Simulation summary

Calculations on a vacancy of N next to interstitial H in wurtzite AlN [P63mc] (charge 0) with r2SCAN yield an Al Bader charge (mean of 2 atoms, 1.6 Å from defect centre) of 2.31 e, a partial charge q from Bader analysis of one Al atom 2.5 Å away from the defect center, the lower in signed value of 2 types there of 1.65 e, a Bader charge on a single Al atom at 2.5 Å from the defect centre, the higher of 2 distinct values there of 1.81 e, a N Bader charge (mean of 4 atoms, 2.6 Å from defect centre) of -2.38 e, a Bader effective charge of an individual Al atom at a distance of 2.7 Å from the defect center of 2.40 e and a Bader effective charge of an individual Al atom at a distance of 2.8 Å from the defect center of 2.41 e.
Calculations on a surface Al atom (bonded to 3 O, and to O of the adsorbate; 0.3 Å above the adsorbate-free surface's top heavy atom) beside intact adsorbed HCOOH on bare alpha-Al2O3 (0001) (at a coverage of 0.73/nm²) with r2SCAN on r2SCAN+rVV10 geometries (remark: at best metastable, as a reacted form is lower) yield a Bader charge on Al in the ground state of 2.48 e and a q_Bader(Al) with the core hole (hole charge included) of 2.98 e.